DFT results

crystal  space group  functional  atomic volume [Å^3/atom]
Sc$_{3}$BiTe$_{6}$  P2/m  r2SCAN+rVV10  31.3